Calculated properties

* intermetallic BaCaZn (space group P4/nmm, tetragonal), (100) facet, slab thickness = 9.6 Å: HSE06 hybrid DFT (remark: doubtful) electronic density of states near the Fermi level (within about 0.2 eV) 0.842 states/eV per atom
* strontium calcium tungsten nitride (SrCa2WN4) (space group Pmn21, orthorhombic), neutral W vacancy, 32-atom simulation cell, with respect to the elemental phases: HSE06 hybrid DFT (remark: doubtful: it includes the strain energy of another functional's geometry) defect formation energy 8.37 eV
* intermetallic VFe4Au (space group F-43m, cubic), neutral Fe vacancy, 24-atom simulation cell, with respect to the elemental phases: DFT (PBEsol) (remark: doubtful) defect formation energy 1.70 eV
* Br2I4Rb2Tc (space group C2/m, monoclinic), (001) facet, slab thickness = 6.3 Å: r2SCAN+SOC (remark: doubtful: it includes the strain energy of another functional's geometry) surface energy per unit area 0.08 J/m^2